Calculated properties

At the r²SCAN level, Ba2PtGaAl2 in P4mm shows a field gradient Vzz (Pt) of 10.5 ×10²¹ V/m² and a field gradient's asymmetry (Pt) of 0.00. According to r²SCAN+rVV10, Rb6HgS4 in P63mc has a field gradient Vzz (Hg) of 2.78 ×10²¹ V/m², a field gradient's asymmetry (Hg) of 0.00, a quadrupole coupling size (Hg) of 26.0 MHz and a highest NQR line (Hg) of 13.0 MHz. According to r²SCAN, Y3AuIn2 in P4/mmm has a field gradient Vzz (Au) of 6.47 ×10²¹ V/m², a field gradient's asymmetry (Au) of 0.00, a quadrupole coupling size (Au) of 85.6 MHz and a highest NQR line (Au) of 42.8 MHz. According to r²SCAN, Mn4Pd5Pt in C2/m has a field gradient Vzz (Pt) of -10.9 ×10²¹ V/m² and a field gradient's asymmetry (Pt) of 0.97.